DFT results

0.25 ML O(hcp)/Ru(0001)-(2×2), surface Ru atom (bonded to O and 9 Ru, and to N of the adsorbate; 1.1 Å below the adsorbate-free surface's top heavy atom; one of 2 alike) beside the adsorbed product of the step N2H4 → NHNH2* + H* (N2H4 dissociates at a bond to H), 0.99 nm⁻² coverage
functional: r2SCAN+rVV10
remark: the product may have lower forms
bonded Ru–O distance: 2.05 Å
smallest bonded Ru–Ru distance: 2.57 Å
d$_{max}$(Ru–Ru): 2.87 Å
r(Ru_surf–N_ads): 2.08 Å